| Compound | Symmetry | Case | Theory | Remark | Result |
|---|---|---|---|---|---|
| Si–Sn bond oxidation in SiH2(OH)-SnH3 (SiGeSn cluster model) by aqueous H2O2 | - | with 3 extra water molecules treated explicitly, 1 mol L⁻¹ etchant, oxidation via a multistep mechanism | r2SCAN-D4/SMD//B3LYP-D4 | this method missed its lab check; the change with temperature is unreliable | log10(k_Eyring/s⁻¹) per bond at 80 °C with 1 mol/L etchant 2.9 |
| MnCl2(10-14) | - | reaction Mn(Me2amd)* + Cl* + H(Me2amd)(g) → Mn(Me2amd)2* + HCl(g) (Me2amd = N,N'-dimethylacetamidinate) at a top Mn atom (originally bonded to 5 Cl), 1.58 nm² cell | HSE06-D3(BJ)//r2SCAN+rVV10 | not checked against measurements | ligand uptake energy (negative = exothermic) 0.62 eV |
| CH3OH on Cp-precovered Ru(10-15) (1.8 Cp/nm²) | - | slab cell with a surface area of 1.69 nm² | optB88-vdW//rev-vdW-DF2 | the same calculation in rev-vdW-DF2 missed its lab check on clean surfaces | E_ads (negative if bound) -0.87 eV |
| Si diffusion along the Σ3 (110) twist grain boundary in bcc W | - | - | RPBE | the same calculation in r2SCAN missed its lab check | activation enthalpy of diffusion in the [1-12] direction, including any defect formation enthalpy 4.13 eV; activation enthalpy of diffusion in the [1-1-1] direction, including any defect formation enthalpy 4.13 eV; activation energy difference relative to bulk diffusion, along the easiest direction -0.56 eV; activation energy in the easiest direction minus the bulk value, plus the segregation energy -0.87 eV |
| zinc-blende AlAs | F-43m | O on As's site next to O on As's site, charge +2, C2v symmetry, local vibrational mode: the highest of 10 found about its light atoms, shared by the defect's O and O | RPBE at r2SCAN's lattice | further local modes may be missing | harmonic vibrational frequency (64-site supercell, single k-point) 488 cm^-1 |
| P42/nmc Hf0.5Zr0.5O2 containing 12.5 cation% La, 6.25 cation% Ti and compensating vacancies on 3.12% of O sites | - | fully relaxed Hf13Zr13La4Ti2O62 supercell, one special quasi-random structure | HSE06 | not checked against measurements; the tetragonal cell is distorted, and is tetragonal only on average | min(apc, bpc, cpc) 5.138 Å; intermediate pseudo-cubic cell parameter 5.156 Å; max(apc, bpc, cpc) 5.214 Å |
| amorphous In-Ga-Zn-O (In:Ga:Zn = 1:4:1) | - | O atom (bonded to 2 In and 1 Ga at 1.84 to 2.27 Å), no defects, quench #5 | LAK on r2SCAN geometries | such values missed their lab check; a learned potential made the glass | oxygen-17 quadrupolar coupling C_Q 5.27 MHz |
| Si(100)-(2×1), with one F on each dimer atom | - | surface Si atom (bonded to F and 2 Si, and to F of the adsorbate; 1.5 Å below the adsorbate-free surface's top heavy atom) beside reacted hexafluorobutadiene (split into C4F5 (on Si) and F (on Si)), coverage 0.85 per nm² | PBEsol ΔSCF on r2SCAN+rVV10 geometries | its lab check passed, but had no case like this; other products may be lower | EB(Si 2p3/2) (adsorbate-free surface E_vac = 0, calibrated to one experimental line) 107.68 eV; Si 2p3/2 CLS relative to the substrate component 2.05 eV |
| hexagonal GaN | - | Sc–Mg defect pair (Sc_{Ga}–Mg_{Ga}), charge -1, atom: N with 2 Ga at 1.90 Å, 1 Mg at 2.03 Å and 1 Sc at 2.03 Å, 2.0 Å from the defect | HSE06 ΔSCF on r2SCAN geometries | such values missed their lab check | N 1s core-level shift (CLS) referenced to the ideal bulk crystal -1.40 eV |
| InP (F-43m) with Hf on 3.12% of the In sites (6.1×10²⁰ cm⁻³) | - | periodic array of neutral dopants, at the undoped r2SCAN+rVV10 lattice, no spin-orbit coupling | r2SCAN | not checked against measurements; dopant states pin the Fermi level, so the carrier count is an estimate | ΔE_VBM (doped minus undoped, host cores aligned) -0.102 eV; spectral weight retained by the valence band edge 92 %; projection of the VBM state onto Hf 2.0 %; difference in valence band edge energy between spin channels (minority minus majority) 0.008 eV; dopant-induced CB edge shift (host-core reference) 0.046 eV; spectral weight retained by the conduction band edge 97 % |
| vapor-phase ligand metathesis of Hf(C2H5)F3 with Zn(C2H5)2 giving Hf(C2H5)2F2 and Zn(C2H5)F | - | - | collision-limit rate theory on ωB97M-V//ωB97X-D3(BJ) | not checked against measurements; no saddle was found, and the real rate may be far lower | log10 per-collision reaction probability (upper bound, 100 °C, high-pressure limit) -15.7; log10 per-collision reaction probability (upper bound, 200 °C, high-pressure limit) -12.4; log10 per-collision reaction probability (upper bound, 300 °C, high-pressure limit) -10.3; log10 per-collision reaction probability (upper bound, 400 °C, high-pressure limit) -8.7 |
| ZrB2 | P6/mmm | added Fe atom, having taken the site of one B, which it pushed off | optB86b-vdW on r2SCAN geometries | - | local magnetic moment on Fe 0.18 Bohr magnetons |
| MgO | Fm-3m | N on O's site next to N on O's site, charge +4, C2v symmetry, local vibrational mode: the only one, mainly a stretch of N-N | r2SCAN | its lab check passed, but had no case like this | harmonic wavenumber shift Δν for double ¹⁵N-for-¹⁴N substitution of the defect's two nitrogen atoms -71.3 cm^-1 |
| hydroxylated monoclinic HfO2(-111) slab carrying 2.3 terminal OH groups, 2.3 bridging OH groups and 2.3 H2O molecules per square nanometer of surface | - | C atom (in C4H12NSi; bonded to 2 H, N and C; C-N 1.48 Å, C-C 1.52 Å) of the adsorbed product of the step O-H* + SiH2(NEt2)2 → O-SiH2(NEt2)* + HNEt2, at a coverage of 0.76/nm² | PBEsol ΔSCF on r2SCAN+rVV10 geometries | not checked against measurements; the product may have lower forms | C 1s core-electron binding-energy shift referenced to the C with 2 H, N and C neighbours in gas-phase bis(diethylamino)silane -0.47 eV |
| noncentrosymmetric orthorhombic Pca2₁ polymorph of ZrO2 | - | (011)-oriented film under -1% epitaxial (biaxial) strain, coherent switching by the shift-across (SA) path through Pbcm | r2SCAN | the same calculation in r2SCAN+rVV10 missed its lab check; real films switch at far lower fields | intrinsic coercive field for forward switching, from the steepest slope of the energy path 14.8 MV/cm; backward intrinsic coercive field (maximum-slope estimate from the switching path) 14.8 MV/cm |
| a shorted capacitor of polar (Pca21) Hf0.5Zr0.5O2 (001) between Si-ended CoSi2(001) electrodes | - | 8 cation planes thick, ordered alloy, fluorite-type CoSi2 strained to fit the film, abrupt single-domain model, polarization counted from cubic fluorite | PBEsol in Quantum ESPRESSO on r2SCAN+rVV10 geometries | not checked against measurements; the electrode is strained by up to 5.1% | out-of-plane electric field E_film (negative if opposed to the polarization P) -0.1 MV/cm |
| bare, unpassivated (110) InP | - | Cl atom (bonded to In of the surface) of reacted SiHCl3 (split into Cl2HSi (on P) and Cl (on In)), at a coverage of 0.68/nm² | PBEsol ΔSCF on r2SCAN+rVV10 geometries | not checked against measurements; other products may be lower | Cl 2p3/2 XPS chemical shift referenced to the Cl atom bonded to Si in the free SiHCl3 molecule -3.95 eV |
| cubic ZrN | Fm-3m | [221] tensile deformation with full transverse and shear relaxation | PBEsol | - | σ_true (tension, ε = 15%) 42.2 GPa; σ_true (tension, ε = 17.5%) 45.8 GPa; σ_true (tension, ε = 20%) 48.2 GPa; σ_true (tension, ε = 22.5%) 50.1 GPa; σ_true (tension, ε = 25%) 51.5 GPa; σ_true (tension, ε = 27.5%) 52.1 GPa |
| substitutional Al on an In site with added F near the amorphous HfO2/amorphous In2O3 interface | - | 6.7 Å into the a-In2O3 from interface 1 | TASK | one site in one model; a metastable level in HSE06; the glass itself may hold the carrier; includes a wider rearrangement of the stack; involves a charge at which the stack's own anions bond to each other; the same calculation in HSE06 missed its lab check | defect level (+1/0) above EV of a-In2O3 0.99 eV |
| zinc-blende BN | - | Mg–Mg defect pair (Mg_{B}–Mg_{B}), charge 0, spin 1, about C2v symmetry, nucleus: N with 3 B at 1.51 to 1.53 Å and 1 Mg at 1.84 Å, 2.75 Å from the atom with the most spin, mean of 2 alike | r2SCAN on HSE06 geometries | probably depends on the cell's size | quadrupolar coupling constant CQ for nitrogen-14 -2.29 MHz; net unpaired spin inside the atomic Voronoi polyhedron 0.133 electrons |
| α-Al2O3 | R-3c | H–Zr defect pair (H_{i}–Zr_{Al}), charge -1, spin 1/2, about C1 symmetry, nucleus: Al with 6 O at 1.83 to 1.98 Å, 3.66 Å from the atom with the most spin | DD-PBE0 on HSE06 geometries | the isotropic part lacks core polarization | isotropic component of the aluminum-27 hyperfine interaction 9.17 MHz; ²⁷Al anisotropic hyperfine constant b (A∥ = a + 2b) 0.61 MHz |
| a single Au adatom at a B step (with a triangular microfacet) of Rh(111) | - | - | transition-state theory on PBEsol | the same calculation in r2SCAN+rVV10 missed its lab check on barriers; only a scale, as the barrier is under 3 kT | terrace site-to-site jump frequency per path at 400 °C 9.6e+10 s⁻¹ |
| SiI4 adsorbed on Co/Si-terminated CoSi2(110) | - | - | rev-vdW-DF2 | this method missed its lab check on binding energies | harmonic Gibbs free energy of adsorption at 10 Pa and 200 °C 0.04 eV; harmonic Gibbs free energy of adsorption at 10 Pa and 300 °C 0.29 eV; harmonic Gibbs free energy of adsorption at 10 Pa and 400 °C 0.55 eV |
| overall reaction MoI4(g) + 4 SiH4(g) = MoSi2(s) + 2 SiI2(g) + 8 H2(g) | - | - | rev-vdW-DF2 | this method missed its lab check, putting depositions too far uphill | ΔE_elec of reaction -1.05 eV; Gibbs free energy change at 200 °C for gaseous reactants and products each at 1 bar -4.01 eV; Gibbs free energy change at 300 °C for gaseous reactants and products each at 1 bar -4.56 eV; Gibbs free energy change at 400 °C for gaseous reactants and products each at 1 bar -5.13 eV |